{"formula": "NaAlSi7P2", "sg": "P2_1/m, No. 11", "case": "temperature: 300", "xc": "r2SCAN meta-GGA", "mean lattice thermal conductivity with one isotope of each element at 300 K by the Boltzmann equation in r2SCAN [W/(m K)]": 10.28, "share of the heat-carrying phonons' scattering that is by four-phonon collisions at 300 K by the Boltzmann equation in r2SCAN [%]": 20.1, "free path beyond which half of the heat is carried at 300 K by the Boltzmann equation in r2SCAN [nm]": 20.2}
{"formula": "Pd2TiO6", "sg": "C2/m, No. 12", "case": "temperature: 300", "xc": "r2SCAN meta-GGA", "mean lattice thermal conductivity with one isotope of each element at 300 K by the Boltzmann equation in r2SCAN [W/(m K)]": 4.22, "share of the heat-carrying phonons' scattering that is by four-phonon collisions at 300 K by the Boltzmann equation in r2SCAN [%]": 26.4, "free path beyond which half of the heat is carried at 300 K by the Boltzmann equation in r2SCAN [nm]": 7.7}
{"formula": "Mg5Al6O14", "sg": "Pmma, No. 51", "case": "temperature: 300", "xc": "r2SCAN meta-GGA", "mean lattice thermal conductivity with one isotope of each element at 300 K by the Boltzmann equation in r2SCAN [W/(m K)]": 24.46, "share of the heat-carrying phonons' scattering that is by four-phonon collisions at 300 K by the Boltzmann equation in r2SCAN [%]": 4.4, "free path beyond which half of the heat is carried at 300 K by the Boltzmann equation in r2SCAN [nm]": 35.9}
{"formula": "Ag3Be8Ga2AlO14", "sg": "P-3m1, No. 164", "case": "temperature: 300", "xc": "r2SCAN meta-GGA", "mean lattice thermal conductivity with one isotope of each element at 300 K by the Boltzmann equation in r2SCAN [W/(m K)]": 39.21, "share of the heat-carrying phonons' scattering that is by four-phonon collisions at 300 K by the Boltzmann equation in r2SCAN [%]": 5.8, "free path beyond which half of the heat is carried at 300 K by the Boltzmann equation in r2SCAN [nm]": 29.0}
{"formula": "MgTa4O11", "sg": "C2, No. 5", "case": "temperature: 300", "xc": "r2SCAN meta-GGA", "mean lattice thermal conductivity with one isotope of each element at 300 K by the Boltzmann equation in r2SCAN [W/(m K)]": 3.92, "share of the heat-carrying phonons' scattering that is by four-phonon collisions at 300 K by the Boltzmann equation in r2SCAN [%]": 6.8, "free path beyond which half of the heat is carried at 300 K by the Boltzmann equation in r2SCAN [nm]": 22.7}
{"formula": "WMoSi2P6", "sg": "P-3m1, No. 164", "case": "temperature: 300", "xc": "r2SCAN+rVV10", "mean lattice thermal conductivity with one isotope of each element at 300 K by the Boltzmann equation in r2SCAN [W/(m K)]": 54.41, "share of the heat-carrying phonons' scattering that is by four-phonon collisions at 300 K by the Boltzmann equation in r2SCAN [%]": 5.0, "free path beyond which half of the heat is carried at 300 K by the Boltzmann equation in r2SCAN [nm]": 139.8}
{"formula": "delafossite CuAlO2", "sg": "R-3m, No. 166", "case": "temperature: 300", "xc": "r2SCAN meta-GGA", "mean lattice thermal conductivity with one isotope of each element at 300 K by the Boltzmann equation in r2SCAN [W/(m K)]": 63.82, "share of the heat-carrying phonons' scattering that is by four-phonon collisions at 300 K by the Boltzmann equation in r2SCAN [%]": 8.5, "free path beyond which half of the heat is carried at 300 K by the Boltzmann equation in r2SCAN [nm]": 86.9}
{"formula": "Sn3Si4As3P4", "sg": "P-6", "case": "temperature: 300", "xc": "r2SCAN+rVV10", "mean lattice thermal conductivity with one isotope of each element at 300 K by the Boltzmann equation in r2SCAN [W/(m K)]": 32.46, "share of the heat-carrying phonons' scattering that is by four-phonon collisions at 300 K by the Boltzmann equation in r2SCAN [%]": 15.8, "free path beyond which half of the heat is carried at 300 K by the Boltzmann equation in r2SCAN [nm]": 182.4}
{"formula": "SmEr9Bi2Pt2Sn7Ge2SiO42", "sg": "C2/m", "case": "temperature: 300", "xc": "r2SCAN meta-GGA", "mean lattice thermal conductivity with one isotope of each element at 300 K by the Boltzmann equation in r2SCAN [W/(m K)]": 2.17, "share of the heat-carrying phonons' scattering that is by four-phonon collisions at 300 K by the Boltzmann equation in r2SCAN [%]": 12.4, "free path beyond which half of the heat is carried at 300 K by the Boltzmann equation in r2SCAN [nm]": 38.0}
{"formula": "PdSnS4", "sg": "R-3m, No. 166", "case": "temperature: 300", "xc": "r2SCAN+rVV10", "mean lattice thermal conductivity with one isotope of each element at 300 K by the Boltzmann equation in r2SCAN [W/(m K)]": 37.42, "share of the heat-carrying phonons' scattering that is by four-phonon collisions at 300 K by the Boltzmann equation in r2SCAN [%]": 6.0, "free path beyond which half of the heat is carried at 300 K by the Boltzmann equation in r2SCAN [nm]": 107.1}
{"formula": "Y2CF2", "sg": "P6_3mc, No. 186", "case": "temperature: 300", "xc": "r2SCAN meta-GGA", "mean lattice thermal conductivity with one isotope of each element at 300 K by the Boltzmann equation in r2SCAN [W/(m K)]": 5.65, "share of the heat-carrying phonons' scattering that is by four-phonon collisions at 300 K by the Boltzmann equation in r2SCAN [%]": 7.4, "free path beyond which half of the heat is carried at 300 K by the Boltzmann equation in r2SCAN [nm]": 12.3}
{"formula": "YSi3O", "sg": "P-3m1", "case": "temperature: 300", "xc": "r2SCAN meta-GGA", "mean lattice thermal conductivity with one isotope of each element at 300 K by the Boltzmann equation in r2SCAN [W/(m K)]": 18.54, "share of the heat-carrying phonons' scattering that is by four-phonon collisions at 300 K by the Boltzmann equation in r2SCAN [%]": 3.9, "free path beyond which half of the heat is carried at 300 K by the Boltzmann equation in r2SCAN [nm]": 40.9}
{"formula": "B9C2N9", "sg": "R3m, No. 160", "case": "temperature: 300", "xc": "r2SCAN meta-GGA", "mean lattice thermal conductivity with one isotope of each element at 300 K by the Boltzmann equation in r2SCAN [W/(m K)]": 1310.29, "share of the heat-carrying phonons' scattering that is by four-phonon collisions at 300 K by the Boltzmann equation in r2SCAN [%]": 0.7, "free path beyond which half of the heat is carried at 300 K by the Boltzmann equation in r2SCAN [nm]": 342.2, "rise in the lattice thermal conductivity in r2SCAN at 300 K with one isotope of each element [%]": 90.2}
{"formula": "VWReS6", "sg": "P6_3/m, No. 176", "case": "temperature: 300", "xc": "r2SCAN+rVV10", "mean lattice thermal conductivity with one isotope of each element at 300 K by the Boltzmann equation in r2SCAN [W/(m K)]": 46.01, "share of the heat-carrying phonons' scattering that is by four-phonon collisions at 300 K by the Boltzmann equation in r2SCAN [%]": 1.7, "free path beyond which half of the heat is carried at 300 K by the Boltzmann equation in r2SCAN [nm]": 211.0}
{"formula": "Ge6W8Mo3As6Te6Se2S14", "sg": "P3, No. 143", "case": "temperature: 300", "xc": "r2SCAN+rVV10", "mean lattice thermal conductivity with one isotope of each element at 300 K by the Boltzmann equation in r2SCAN [W/(m K)]": 29.88, "share of the heat-carrying phonons' scattering that is by four-phonon collisions at 300 K by the Boltzmann equation in r2SCAN [%]": 7.0, "free path beyond which half of the heat is carried at 300 K by the Boltzmann equation in r2SCAN [nm]": 204.3}
{"formula": "Cs2Hf7O15", "sg": "C2/m, No. 12", "case": "temperature: 300", "xc": "r2SCAN meta-GGA", "mean lattice thermal conductivity with one isotope of each element at 300 K by the Boltzmann equation in r2SCAN [W/(m K)]": 3.27, "share of the heat-carrying phonons' scattering that is by four-phonon collisions at 300 K by the Boltzmann equation in r2SCAN [%]": 4.9, "free path beyond which half of the heat is carried at 300 K by the Boltzmann equation in r2SCAN [nm]": 15.6}
{"formula": "Ni5Al6O14", "sg": "Pmma, No. 51", "case": "temperature: 300", "xc": "r2SCAN meta-GGA", "remark": "without scattering by spins", "mean lattice thermal conductivity with one isotope of each element at 300 K by the Boltzmann equation in r2SCAN [W/(m K)]": 18.13}
{"formula": "Au7InGa3Rh3O14", "sg": "P6_3, No. 173", "case": "temperature: 300, grain: 50", "xc": "r2SCAN meta-GGA", "mean lattice thermal conductivity with one isotope of each element at 300 K by the Boltzmann equation in r2SCAN [W/(m K)]": 13.50, "share of the heat-carrying phonons' scattering that is by four-phonon collisions at 300 K by the Boltzmann equation in r2SCAN [%]": 12.1, "free path beyond which half of the heat is carried at 300 K by the Boltzmann equation in r2SCAN [nm]": 151.8}
{"formula": "Ga6W8Mo3Te5Se6S17", "sg": "P3, No. 143", "case": "temperature: 300", "xc": "r2SCAN+rVV10", "mean lattice thermal conductivity with one isotope of each element at 300 K by the Boltzmann equation in r2SCAN [W/(m K)]": 36.96, "share of the heat-carrying phonons' scattering that is by four-phonon collisions at 300 K by the Boltzmann equation in r2SCAN [%]": 12.0, "free path beyond which half of the heat is carried at 300 K by the Boltzmann equation in r2SCAN [nm]": 206.7}
{"formula": "Ni2WMoSe4Cl4", "sg": "P-6m2", "case": "temperature: 300", "xc": "r2SCAN+rVV10", "remark": "without scattering by spins", "mean lattice thermal conductivity with one isotope of each element at 300 K by the Boltzmann equation in r2SCAN [W/(m K)]": 23.62}
{"formula": "HfZr7O12S4", "sg": "P222_1, No. 17", "case": "temperature: 300", "xc": "r2SCAN meta-GGA", "mean lattice thermal conductivity with one isotope of each element at 300 K by the Boltzmann equation in r2SCAN [W/(m K)]": 3.23, "share of the heat-carrying phonons' scattering that is by four-phonon collisions at 300 K by the Boltzmann equation in r2SCAN [%]": 8.8, "free path beyond which half of the heat is carried at 300 K by the Boltzmann equation in r2SCAN [nm]": 3.4}
{"formula": "CuSi2N3", "sg": "Imm2", "case": "temperature: 300", "xc": "r2SCAN meta-GGA", "mean lattice thermal conductivity with one isotope of each element at 300 K by the Boltzmann equation in r2SCAN [W/(m K)]": 22.95, "share of the heat-carrying phonons' scattering that is by four-phonon collisions at 300 K by the Boltzmann equation in r2SCAN [%]": 15.4, "free path beyond which half of the heat is carried at 300 K by the Boltzmann equation in r2SCAN [nm]": 109.7}
{"formula": "W5Se4S6", "sg": "R3m", "case": "temperature: 300", "xc": "r2SCAN+D4", "mean lattice thermal conductivity with one isotope of each element at 300 K by the Boltzmann equation in r2SCAN [W/(m K)]": 123.91, "share of the heat-carrying phonons' scattering that is by four-phonon collisions at 300 K by the Boltzmann equation in r2SCAN [%]": 5.0, "free path beyond which half of the heat is carried at 300 K by the Boltzmann equation in r2SCAN [nm]": 293.2}
{"formula": "Pd3P4S2", "sg": "P21/c", "case": "temperature: 300", "xc": "r2SCAN+rVV10", "mean lattice thermal conductivity with one isotope of each element at 300 K by the Boltzmann equation in r2SCAN [W/(m K)]": 24.46, "share of the heat-carrying phonons' scattering that is by four-phonon collisions at 300 K by the Boltzmann equation in r2SCAN [%]": 7.4, "free path beyond which half of the heat is carried at 300 K by the Boltzmann equation in r2SCAN [nm]": 148.3}
{"formula": "La2HgThO6", "sg": "R-3m, No. 166", "case": "temperature: 300", "xc": "r2SCAN meta-GGA", "mean lattice thermal conductivity with one isotope of each element at 300 K by the Boltzmann equation in r2SCAN [W/(m K)]": 6.06, "share of the heat-carrying phonons' scattering that is by four-phonon collisions at 300 K by the Boltzmann equation in r2SCAN [%]": 5.1, "free path beyond which half of the heat is carried at 300 K by the Boltzmann equation in r2SCAN [nm]": 76.7}
{"formula": "Cu3TiTa3O11", "sg": "C2221", "case": "temperature: 300", "xc": "r2SCAN meta-GGA", "mean lattice thermal conductivity with one isotope of each element at 300 K by the Boltzmann equation in r2SCAN [W/(m K)]": 2.32, "share of the heat-carrying phonons' scattering that is by four-phonon collisions at 300 K by the Boltzmann equation in r2SCAN [%]": 13.4, "free path beyond which half of the heat is carried at 300 K by the Boltzmann equation in r2SCAN [nm]": 6.4}
{"formula": "Te9S", "sg": "P3121", "case": "temperature: 300", "xc": "r2SCAN+rVV10", "mean lattice thermal conductivity with one isotope of each element at 300 K by the Boltzmann equation in r2SCAN [W/(m K)]": 1.07, "share of the heat-carrying phonons' scattering that is by four-phonon collisions at 300 K by the Boltzmann equation in r2SCAN [%]": 8.0, "free path beyond which half of the heat is carried at 300 K by the Boltzmann equation in r2SCAN [nm]": 20.5}